First-principles data

With binary-encounter-Bethe (BEB) theory on G0W0 levels//ωB97X-D3(BJ), we obtain for gaseous W(CF3)F5 (name: pentafluoro(trifluoromethyl)tungsten) (remark: not checked against measurements) an electron-impact total ionization cross section (TICS) at 15 eV of 0.121 Å², an electron-impact total ionization cross section (TICS) at 20 eV of 1.63 Å², an electron-impact total ionization cross section (TICS) at 30 eV of 6.04 Å², an electron-impact total ionization cross section (TICS) at 50 eV of 11.0 Å², an electron-impact total ionization cross section (TICS) at 70 eV of 13.3 Å² and an electron-impact total ionization cross section (TICS) at 100 eV of 14.5 Å².

With binary-encounter-Bethe (BEB) theory on G0W0 levels//ωB97X-D3(BJ), we obtain for gaseous MoO2H2 (name: dihydridodioxomolybdenum) (remark: not checked against measurements) an electron-impact total ionization cross section (TICS) at 15 eV of 0.666 Å², an electron-impact total ionization cross section (TICS) at 20 eV of 2.56 Å², an electron-impact total ionization cross section (TICS) at 30 eV of 5.12 Å², an electron-impact total ionization cross section (TICS) at 50 eV of 7.37 Å², an electron-impact total ionization cross section (TICS) at 70 eV of 8.10 Å² and an electron-impact total ionization cross section (TICS) at 100 eV of 8.18 Å².

With binary-encounter-Bethe (BEB) theory on G0W0 levels//ωB97X-D3(BJ), we obtain for gaseous ReOF5 (name: pentafluorooxorhenium) (remark: not checked against measurements) an electron-impact total ionization cross section (TICS) at 15 eV of 0.0147 Å², an electron-impact total ionization cross section (TICS) at 20 eV of 1.35 Å², an electron-impact total ionization cross section (TICS) at 30 eV of 4.79 Å², an electron-impact total ionization cross section (TICS) at 50 eV of 8.59 Å², an electron-impact total ionization cross section (TICS) at 70 eV of 10.2 Å² and an electron-impact total ionization cross section (TICS) at 100 eV of 11.1 Å².